Simulation summary

We ran r2SCAN meta-GGA on rhombohedral In1 Lu1 Se2 (space group No. 166) and found that its elastic constant C13 is 25.67 GPa, its elastic constant C33 is 75.81 GPa, its elastic constant C44 is 23.51 GPa, its Poisson's ratio (Hill average) is 0.254, its longitudinal speed of sound in a polycrystal is 3.316 km/s and its transverse speed of sound in a polycrystal is 1.905 km/s. When hexagonal Ge6 Ni6 U1 (space group No. 191) is calculated with DFT (PBEsol), the elastic constant C13 is 102.7 GPa, the elastic constant C33 is 367.3 GPa, the elastic constant C44 is 45.94 GPa, the largest spin moment on one atom is 1.739 μB, the Poisson's ratio (Hill average) is 0.350 and the longitudinal speed of sound in a polycrystal is 4.931 km/s. When CdZn6Se7 (space group R3m) is calculated with HSE06 hybrid DFT, the elastic constant C13 is 35.81 GPa, the elastic constant C33 is 111.8 GPa, the elastic constant C44 is 22.84 GPa, the Poisson's ratio (Hill average) is 0.307, the longitudinal speed of sound in a polycrystal is 4.261 km/s and the transverse speed of sound in a polycrystal is 2.249 km/s. We ran rev-vdW-DF2 on rhombohedral Bi2 S2 Se1 (space group No. 166) and found that its elastic constant C13 is 20.51 GPa, its elastic constant C33 is 36.40 GPa, its elastic constant C44 is 22.57 GPa and its Poisson's ratio (Hill average) is 0.241. We ran HSE06 hybrid DFT on tetragonal Al2 Ta1 Zn1 (space group No. 139) and found that its elastic constant C13 is 61.67 GPa, its elastic constant C33 is 290.5 GPa, its elastic constant C44 is 107.3 GPa, its Poisson's ratio (Hill average) is 0.217, its longitudinal speed of sound in a polycrystal is 5.816 km/s and its transverse speed of sound in a polycrystal is 3.498 km/s. When PbB2ZrO6 (space group R-3) is calculated with r2SCAN meta-GGA, the elastic constant C13 is 83.09 GPa, the elastic constant C33 is 109.5 GPa, the elastic constant C44 is 36.75 GPa, the Poisson's ratio (Hill average) is 0.317, the longitudinal speed of sound in a polycrystal is 5.654 km/s and the transverse speed of sound in a polycrystal is 2.928 km/s. When trigonal Ge1 Mg2 S4 (space group No. 164) is calculated with DFT (PBEsol), the elastic constant C13 is 31.36 GPa, the elastic constant C33 is 140.9 GPa, the elastic constant C44 is 26.57 GPa, the Poisson's ratio (Hill average) is 0.292, the longitudinal speed of sound in a polycrystal is 5.546 km/s and the transverse speed of sound in a polycrystal is 3.006 km/s. When PtPd2Tl (space group P4/mmm) is calculated with DFT (PBEsol), the elastic constant C13 is 166.2 GPa, the elastic constant C33 is 212.9 GPa, the elastic constant C44 is 70.16 GPa, the Poisson's ratio (Hill average) is 0.387, the longitudinal speed of sound in a polycrystal is 3.913 km/s and the transverse speed of sound in a polycrystal is 1.679 km/s.